First-principles data

When a (100)-oriented surface of BaCoRhGe2 [I-4m2, #119] (t_film = 4.1 Å) is calculated with r²SCAN, the E_vac − E_F is 4.40 eV. When a neutral Nb interstitial in Ta2Nb3C4 [C2/m] (27-atom cell, from the pure elements) is calculated with GGA-PBEsol, the E_form is 7.17 eV. When a (110)-oriented surface of Mo3Cr [P4/mmm, #123] (t_film = 8.7 Å) is calculated with HSE06, the E_vac − E_F is 4.67 eV. We ran GGA-PBEsol on gallium-site zinc in Sr2RuGa6 [P-3, #147] (1 of 18 replaced) and found that its substitutional energy is 0.42 eV. When a (100)-oriented surface of Hg5S3Se2 [C2, #5] (t_film = 4.7 Å) is calculated with r²SCAN, the ionization potential (IP) is 5.98 eV. We ran GGA-PBEsol on a (010)-oriented surface of InBiS2 [P2_1/m, #11] (t_film = 11.1 Å) and found that its computed E_g^dir is 0.457 eV. When sulfur-site bromine (site 2 of 2) in Y4AgSeS2 [P2/m, #10] (1 of 8 replaced) is calculated with GGA-PBEsol, the D(E) averaged from about 0.4 eV below to about 0.4 eV above E_F is 0.540 states/eV per atom. We ran HISS on Ni2CuSn4 [R-3m, #166] and found that its computed band gap is 0.00 eV. We ran GGA-PBEsol on Rh substituting for Ni in B2 NiAl [Pm-3m] (1 in 16) and found that its D(E) averaged from about 0.4 eV below to about 0.4 eV above E_F is 0.435 states/eV per atom. We ran r²SCAN on a (001)-oriented surface of tetragonal PdF2 (t_film = 8.7 Å) and found that its E_vac − E_F is 5.39 eV. We ran GGA-PBEsol on U2Ni2Sn [P4/mbm, #127] and found that its magnetic moment per atom is 0.35 μB per atom. We ran r2SCAN+rVV10 on Pb substituting for Fe in Cs4KLiFe2F12 [R-3m] (1 in 4) and found that its net spin magnetic moment per cell is 16 μ_B and its highest spin magnetic moment among all atomic sites is 4.144 μ_B.